Relaxed structures from a DFT study of Y(MeCp)3 adsorbed on α-cristobalite SiO2(101) with 4.9 single silanols per nm²

They can include metastable forms and reference structures, such as a clean host or a free molecule. Learned potentials proposed many of the starting structures, and made any amorphous part.

A slab (C18H37O64Si32Y), relaxed in r2SCAN+rVV10 with the first 40 atoms held:
152
Lattice="12.8567 0 0 -2.0524 12.6918 0 0 0 32" pbc="T T F"
H 7.08 2.814 5
H 3.353 5.987 5
H -0.375 9.16 5
H 8.755 12.333 5
H 1.73 0.184 5.474
H 10.859 3.357 5.474
H 7.132 6.53 5.474
H 3.405 9.703 5.474
O 5.86 1.102 6.332
O 2.133 4.275 6.332
O 11.262 7.448 6.332
O 7.535 10.621 6.332
Si 6.589 2.542 6.355
Si 2.862 5.715 6.355
Si -0.866 8.888 6.355
Si 8.264 12.061 6.355
Si 2.254 0.294 6.843
O 9.267 0.518 6.773
Si 11.383 3.467 6.843
O 5.539 3.691 6.773
Si 7.656 6.64 6.843
O 1.812 6.864 6.773
Si 3.929 9.813 6.843
O 10.941 10.037 6.773
O 0 2.816 6.898
O 9.129 5.989 6.898
O 5.402 9.162 6.898
O 1.675 12.335 6.898
Si 5.232 0.017 7.345
O 2.383 1.84 7.29
Si 1.505 3.19 7.345
O 11.512 5.013 7.29
Si 10.634 6.363 7.345
O 7.785 8.186 7.29
Si 6.907 9.536 7.345
O 4.058 11.358 7.29
O 7.806 2.577 7.414
O 4.078 5.75 7.414
O 0.351 8.923 7.414
O 9.48 12.096 7.414
Si 9.105 1.723 7.83
O 10.41 2.673 7.867
Si 5.381 4.893 7.854
O 6.681 5.85 7.862
Si 1.649 8.065 7.858
O 2.955 9.018 7.864
Si 10.775 11.238 7.855
O -0.773 12.187 7.865
O 5.263 0.615 8.847
O 1.544 3.784 8.846
O 10.668 7.009 8.822
O 6.931 10.177 8.826
O 8.868 1.124 9.301
O 5.222 4.321 9.357
O 1.448 7.513 9.364
O 10.532 10.686 9.353
O 9.282 5.283 10.22
O 5.531 8.449 10.212
Si 4.61 0.349 10.298
O 0.17 2.083 10.316
Si 0.933 3.509 10.314
Si 10.036 6.715 10.271
Si 6.292 9.874 10.271
O 1.748 11.64 10.269
O -0.1 4.706 10.649
O 8.987 7.88 10.65
O 3.624 1.571 10.659
O 5.245 11.043 10.659
Si 9.435 1.31 10.794
O 10.883 0.622 10.93
Si 5.73 4.509 10.885
Si 1.946 7.677 10.9
Si 11.054 10.821 10.881
O -0.334 10.172 10.991
O 7.208 3.897 11.109
O 3.43 7.069 11.069
O 9.593 2.861 11.207
O 5.821 6.069 11.294
O 5.773 0.307 11.432
Si 12.382 1.047 11.382
O 2.099 3.529 11.434
Si 8.763 4.24 11.351
O 11.208 6.724 11.383
Si 4.969 7.437 11.356
O 2.038 9.228 11.351
O 7.458 9.898 11.388
Si 1.177 10.594 11.377
O -1.676 12.361 11.364
Si 5.099 12.226 11.747
O 8.375 0.571 11.758
Si 3.44 2.703 11.812
O 4.708 3.708 11.838
Si -0.34 5.851 11.767
O 0.933 6.844 11.848
Si 8.762 9.024 11.774
O 10.04 10.007 11.845
O 12.411 1.795 12.82
O 9.004 4.88 12.83
O 5.117 8.162 12.807
O 1.322 11.228 12.863
H 0.979 12.115 13.023
H 9.924 4.88 13.136
O 3.245 1.99 13.248
O -0.719 5.153 13.19
H 5.989 8.135 13.22
O 8.402 8.346 13.21
H 8.079 11.901 13.237
O 5.118 11.591 13.263
H 6.365 1.788 13.357
H -0.313 4.299 13.379
H 8.786 7.486 13.406
H 4.748 10.706 13.38
H 11.83 1.433 13.511
H 9.454 1.788 13.721
H 3.981 1.988 13.88
C 8.114 12.405 14.192
C 9.824 1.072 14.439
C 6.301 1.675 14.43
H 4.759 0.07 14.719
H 3.984 9.542 14.819
C 5.435 0.799 15.146
H 7.802 3.143 15.133
H 6.657 9.256 15.175
C 7.058 2.395 15.369
C 8.494 11.827 15.419
Y 5.761 12.398 15.531
C 4.571 9.925 15.645
H 8.807 10.803 15.559
C 9.979 1.303 15.824
C 5.962 9.745 15.843
H 9.817 2.242 16.333
C 10.423 0.108 16.437
C 5.68 0.997 16.521
C 6.701 1.967 16.668
C 4.054 10.607 16.761
H 3.02 10.884 16.904
C 6.287 10.311 17.093
H 5.169 0.505 17.334
H 7.261 10.309 17.557
C 5.114 10.864 17.664
H 8.197 2.96 17.857
C 8.783 12.664 17.869
H 11.82 0.42 18.03
C 7.195 2.54 17.959
H 8.851 11.621 18.176
H 6.541 3.347 18.303
H 10.141 0.479 18.544
H 7.223 1.79 18.753
C 4.998 11.448 19.037
H 4.174 12.159 19.109
H 5.914 11.962 19.337
H 4.813 10.665 19.777

A slab (C18H37O64Si32Y), relaxed in r2SCAN+rVV10 with the first 40 atoms held:
152
Lattice="12.8567 0 0 -2.0524 12.6918 0 0 0 32" pbc="T T F"
H 7.08 2.814 5
H 3.353 5.987 5
H -0.375 9.16 5
H 8.755 12.333 5
H 1.73 0.184 5.474
H 10.859 3.357 5.474
H 7.132 6.53 5.474
H 3.405 9.703 5.474
O 5.86 1.102 6.332
O 2.133 4.275 6.332
O 11.262 7.448 6.332
O 7.535 10.621 6.332
Si 6.589 2.542 6.355
Si 2.862 5.715 6.355
Si -0.866 8.888 6.355
Si 8.264 12.061 6.355
Si 2.254 0.294 6.843
O 9.267 0.518 6.773
Si 11.383 3.467 6.843
O 5.539 3.691 6.773
Si 7.656 6.64 6.843
O 1.812 6.864 6.773
Si 3.929 9.813 6.843
O 10.941 10.037 6.773
O 0 2.816 6.898
O 9.129 5.989 6.898
O 5.402 9.162 6.898
O 1.675 12.335 6.898
Si 5.232 0.017 7.345
O 2.383 1.84 7.29
Si 1.505 3.19 7.345
O 11.512 5.013 7.29
Si 10.634 6.363 7.345
O 7.785 8.186 7.29
Si 6.907 9.536 7.345
O 4.058 11.358 7.29
O 7.806 2.577 7.414
O 4.078 5.75 7.414
O 0.351 8.923 7.414
O 9.48 12.096 7.414
Si 9.105 1.723 7.83
O 10.41 2.673 7.867
Si 5.381 4.893 7.854
O 6.681 5.85 7.862
Si 1.649 8.066 7.858
O 2.954 9.018 7.864
Si 10.775 11.238 7.855
O -0.773 12.187 7.865
O 5.263 0.614 8.847
O 1.543 3.783 8.846
O 10.668 7.008 8.822
O 6.931 10.177 8.826
O 8.868 1.123 9.301
O 5.222 4.321 9.357
O 1.449 7.513 9.364
O 10.53 10.687 9.353
O 9.276 5.285 10.219
O 5.527 8.451 10.21
Si 4.607 0.35 10.298
O 0.163 2.086 10.317
Si 0.93 3.511 10.313
Si 10.033 6.716 10.271
Si 6.29 9.875 10.27
O 1.74 11.644 10.269
O -0.102 4.71 10.647
O 8.985 7.883 10.647
O 3.624 1.575 10.656
O 5.244 11.046 10.656
Si 9.431 1.312 10.795
O 10.878 0.622 10.934
Si 5.727 4.511 10.886
Si 1.943 7.68 10.901
Si 11.05 10.823 10.881
O -0.339 10.172 10.992
O 7.204 3.898 11.114
O 3.428 7.074 11.076
O 9.59 2.863 11.206
O 5.819 6.071 11.292
O 2.034 9.232 11.35
O 5.768 0.304 11.433
Si 12.377 1.049 11.384
O 2.094 3.53 11.434
Si 8.76 4.242 11.351
O 11.203 6.724 11.384
Si 4.968 7.441 11.356
O 7.455 9.898 11.388
Si 1.171 10.597 11.377
O -1.679 12.363 11.363
Si 5.096 12.226 11.746
O 8.369 0.575 11.759
Si 3.437 2.705 11.812
O 4.702 3.712 11.839
Si -0.343 5.853 11.767
O 0.928 6.848 11.847
Si 8.759 9.025 11.773
O 10.035 10.011 11.845
O 12.407 1.795 12.822
O 9.003 4.883 12.829
O 5.122 8.166 12.806
O 1.314 11.231 12.863
H 0.966 12.116 13.022
H 9.923 4.884 13.135
O 3.237 1.991 13.245
O -0.72 5.153 13.189
H 5.997 8.14 13.214
O 8.4 8.344 13.208
O 5.118 11.587 13.261
H 8.083 11.919 13.258
H 6.344 1.775 13.351
H -0.315 4.297 13.376
H 8.776 7.478 13.397
H 4.761 10.696 13.373
H 11.826 1.433 13.513
H 9.428 1.802 13.724
H 3.974 1.974 13.875
C 8.105 12.429 14.211
C 9.799 1.093 14.449
C 6.271 1.661 14.423
H 4.746 0.038 14.697
H 4.002 9.523 14.811
C 5.408 0.775 15.13
H 7.749 3.146 15.141
H 6.675 9.266 15.186
C 7.011 2.39 15.369
C 8.479 11.86 15.443
Y 5.743 12.399 15.534
C 4.578 9.912 15.641
H 8.803 10.839 15.591
C 9.939 1.331 15.834
C 5.97 9.749 15.849
H 9.763 2.27 16.338
C 10.389 0.144 16.457
C 5.639 0.976 16.508
C 6.647 1.957 16.664
C 4.046 10.591 16.752
H 3.008 10.856 16.886
C 6.279 10.32 17.101
H 5.126 0.478 17.315
H 7.25 10.329 17.572
C 5.096 10.86 17.663
C 10.787 0.02 17.894
H 8.126 2.953 17.873
C 7.12 2.538 17.96
H 11.764 0.481 18.064
H 8.813 11.671 18.207
H 6.465 3.352 18.283
H 10.078 0.521 18.558
H 7.129 1.796 18.76
C 4.963 11.446 19.033
H 4.136 12.154 19.096
H 5.875 11.963 19.342
H 4.773 10.664 19.773
